Computed values

compound	space group	system	method	remark	top optical phonon [cm-1]
trigonal GeLuTe₃	P3̄1m, No. 162	-	SevenNet-0+D3(BJ) (machine-learned potential)	without LO-TO splitting	228
KTaAs2	I-42d	+1.6% biaxial strain in the (001) plane	r²SCAN	without LO-TO splitting	298
orthorhombic Cd₄GaLa₂SnZn₂	C222, No. 21	-	GGA-PBEsol	without LO-TO splitting	202
ZrAgIn2	P4/mmm	-	HSE	without LO-TO splitting	195